First-principles data

According to DFT-PBE, TiSi4C5 (space group R3m) (+2% (0001) biaxial strain) has an average electron effective mass of 0.83 m₀.